DFT results

PdPtSe₄ (palladium platinum selenide) [P2₁/c, #14] was studied in PBEsol (remark: doubtful: the cell and its end members may not have kept one structure), where its ΔH_mix relative to PdSe₂ (Pbca) and PtSe₂ (Pbca) equals -0.248 meV per atom.